* AgSi (space group P21/m): r²SCAN mean distance between the silver site and the 6 closest atoms 2.827 Å
* InAgAs2 (space group P2/m): r²SCAN mean distance between the silver site and the 6 closest atoms 2.774 Å